According to LAK on r2SCAN geometries, the 36 Ga atoms in amorphous In-Ga-Zn oxide (In:Ga:Zn = 1:3:2) (defect-free, quenched sample 6) (remark: such values missed their lab check; a learned potential made the glass) has a mean absolute ⁷¹Ga quadrupolar coupling constant C_Q over all sites of 16.2 MHz, a mean abs(C_Q) of ⁷¹Ga (26 sites, Ga–O CN = 4) of 16.7 MHz and a mean abs(C_Q) of ⁷¹Ga (10 sites, Ga–O CN = 5) of 15.0 MHz.
At the LAK on r2SCAN geometries level, amorphous In-Ga mixed oxide with a molar In-to-Ga ratio of 1:2 (defect-free) (remark: such values missed their lab check; a learned potential made the glass) shows an average magnitude of the ⁷¹Ga quadrupole coupling constant C_Q, maximum of 8 quenched samples of 18.9 MHz and a 1σ scatter of the mean quadrupole coupling constant magnitude C_Q of ⁷¹Ga over 8 quenched samples of 0.8 MHz.
According to LAK on r2SCAN geometries, the 24 Ga atoms in amorphous indium gallium zinc oxide with an atomic ratio of In:Ga:Zn = 3:2:1 (defect-free, quenched sample 4) (remark: such values missed their lab check; a learned potential made the glass) has a mean absolute ⁷¹Ga quadrupolar coupling constant C_Q over all sites of 18.0 MHz, a mean abs(C_Q) of ⁷¹Ga (14 sites, Ga–O CN = 4) of 15.3 MHz and a mean abs(C_Q) of ⁷¹Ga (10 sites, Ga–O CN = 5) of 21.9 MHz.
According to LAK on r2SCAN geometries, the 12 Ga atoms in amorphous Ga-Zn mixed oxide with a molar Ga-to-Zn ratio of 1:5 (defect-free, quenched sample 5) (remark: such values missed their lab check; a learned potential made the glass) has a mean absolute ⁷¹Ga quadrupolar coupling constant C_Q over all sites of 13.7 MHz.
At the r2SCAN with semicore states level, the 36 Ga atoms in amorphous In-Ga-Zn oxide (In:Ga:Zn = 2:3:1) (defect-free, quenched sample 4) (remark: such values missed their lab check; a learned potential made the glass) shows a mean absolute ⁷¹Ga quadrupolar coupling constant C_Q over all sites of 14.8 MHz, a mean abs(C_Q) of ⁷¹Ga (24 sites, Ga–O CN = 4) of 15.0 MHz and a mean abs(C_Q) of ⁷¹Ga (10 sites, Ga–O CN = 5) of 14.9 MHz.
According to r2SCAN with semicore states, the 6 Ga atoms in amorphous indium gallium zinc oxide with an atomic ratio of In:Ga:Zn = 5:1:6 (defect-free, quenched sample 5) (remark: such values missed their lab check; a learned potential made the glass) has a mean absolute ⁷¹Ga quadrupolar coupling constant C_Q over all sites of 16.2 MHz and a mean abs(C_Q) of ⁷¹Ga (5 sites, Ga–O CN = 4) of 16.8 MHz.
At the LAK on r2SCAN geometries level, the 12 Ga atoms in amorphous indium gallium zinc oxide with an atomic ratio of In:Ga:Zn = 2:1:3 (defect-free, quenched sample 5) (remark: such values missed their lab check; a learned potential made the glass) shows a mean absolute ⁷¹Ga quadrupolar coupling constant C_Q over all sites of 16.8 MHz, a mean abs(C_Q) of ⁷¹Ga (9 sites, Ga–O CN = 4) of 16.5 MHz and a mean abs(C_Q) of ⁷¹Ga (3 sites, Ga–O CN = 5) of 17.4 MHz.